Calculated properties

| formula | symmetry | theory | result |
|---|---|---|---|
| In$_2$AsP | P-4m2 | r²SCAN | hydrogenic donor ionization energy E$_D$ 2.7 meV; hydrogenic donor radius 187.0 Å; static dielectric constant for point-charge screening 14.3 |
| Na$_2$WO$_4$ (sodium tungstate) | Fd-3m | r²SCAN | modulus of elasticity in shear 34 GPa; tensile modulus 86 GPa |
| La3Rh4P4 | Immm | r²SCAN | ΔE$_f$ -1.3 eV/atom |
| PtGeSe | Pca2$_1$ | HSE06 with spin-orbit coupling where it matters, averaged at 300 K, over all directions | average hole effective mass (HSE06) 0.32 m_0 |